RhNi2Ag3 (P4/mmm) (on the lattice of RhNi2Zn3) was studied in DFT-HSE06, where its mean density of states in a window of roughly ±0.2 eV centred on E$_F$ equals 0.254 states/eV per atom, its degree of spin polarisation around E$_F$ equals -24.72 % and its highest spin magnetic moment among all atomic sites equals 0.829 μ_B.
Within TM, AgTiB (Cmcm, #63) is found to have a mean density of states in a window of roughly ±0.2 eV centred on E$_F$ of 0.404 states/eV per atom.
Within r2SCAN+rVV10, CaCo2BP (I4mm) is found to have a mean density of states in a window of roughly ±0.2 eV centred on E$_F$ of 0.326 states/eV per atom.
Within DFT-HSE06, La$_2$Pd$_2$PBiO$_2$ (P4mm, #99) (under 2.5 GPa) is found to have a mean density of states in a window of roughly ±0.2 eV centred on E$_F$ of 0.339 states/eV per atom.